First-principles data

Q: What does DFT (r2SCAN) give for Lu2Zn2O5 (I-42d)?
A: The energy of formation is -2.73 eV/atom.

Q: What does DFT (r2SCAN) give for Co4Rh4IrBe3 (P4/mmm)?
A: The energy of formation is -0.30 eV/atom.

Q: What does hybrid DFT (HSE06) give for Ba3Mn2As2Te2 (I4/mmm)?
A: The energy of formation is -1.38 eV/atom.

Q: What does DFT (r2SCAN) give for V8C7 (I41/amd) (no spin)?
A: The energy of formation is -0.61 eV/atom.

Q: What does r2SCAN+U+rVV10 give for Sn2VO6 (Pnma)?
A: The energy of formation is -2.12 eV/atom.

Task: estimate the DFT (r2SCAN) result for PmScSiO5 (P-1).
Answer: energy of formation -3.55 eV/atom

Task: estimate the DFT (r2SCAN) result for KFeMoO5 (Pnna).
Answer: energy of formation -2.02 eV/atom

Q: What does DFT (r2SCAN) give for GaBN2 (I-42d)?
A: The energy of formation is -0.78 eV/atom.

Task: estimate the DFT (r2SCAN) result for V4MoS4 (I4/m).
Answer: energy of formation -0.94 eV/atom

Q: What does r2SCAN+U give for SrMgHf2O6 (P4_2/nmc) (nonmagnetic calculation)?
A: The energy of formation is -3.59 eV/atom.

Task: estimate the r2SCAN+rVV10 result for Ag2RhSiSe5 (C2/m).
Answer: energy of formation -0.31 eV/atom

Task: estimate the r2SCAN+U result for NiVCl6 (R3).
Answer: energy of formation -1.14 eV/atom

Task: estimate the DFT (r2SCAN) result for YCrMoN4 (Cm).
Answer: energy of formation -0.92 eV/atom

Q: What does r2SCAN+rVV10 give for Cu2Mn3Te4 (I-42m)?
A: The energy of formation is -0.35 eV/atom.

Q: What does DFT (r2SCAN) give for Mn3OsB (P4mm)?
A: The energy of formation is 0.20 eV/atom.

Task: estimate the r2SCAN+rVV10 result for Mg2VSe4F (Pm).
Answer: energy of formation -1.50 eV/atom